Calculations on the mean spectrum of 8 random O atoms in InGaZnO₄ in a low-density amorphous state at 5.24 g/cm³ (undefected host, quenched structure no. 7, broadening width 1 eV, energies corrected to reproduce the experimental peak in ZnO) with r2SCAN with half a core hole (remark: such values missed their lab check; a learned potential made the glass) yield a leading-edge position of the O K-edge XAS at σ_abs = 0.25 Mb of 532.44 eV, an intensity-weighted mean energy of the O K-edge absorption (528–548 eV) of 539.10 eV and an energy position E_max of the only O K-edge XAS maximum of 538.2 eV.